Calculated properties

At the AFQMC on the volume (with the RPA's size correction and r2SCAN's curve) level, Ba2 I1 Na1 O6 in Fm-3m, no. 225 shows an AFQMC bulk modulus of 95 GPa and an equilibrium volume V_0 from auxiliary-field QMC of 14.32 Å³ per atom. At the AFQMC on the volume (with the RPA's size correction and r2SCAN's curve) level, lithium zinc germanate in Pc, no. 7 shows an AFQMC bulk modulus of 96 GPa and an equilibrium volume V_0 from auxiliary-field QMC of 10.84 Å³ per atom.